Computed values

Nb3Te4 in P63/m, (0001) surface, 3.6 Å film / DFT-PBE / surface energy σ 0.43 J/m^2
NaCl-type TlI, (001)-oriented surface, 14.2 Å thick layer / DFT-PBE / surface energy σ 0.06 J/m^2
WZ InP, (10-10)-oriented surface, 10.7 Å thick layer / PBE+D3 / surface energy σ 0.70 J/m^2 [experimental value: InP (F-43m): surface energy = 0.86 J/m² ((110) face, fracture surface energy)]
La4S5O in Cm, (010) surface, 6.4 Å film / DFT-PBE / surface energy σ 0.66 J/m^2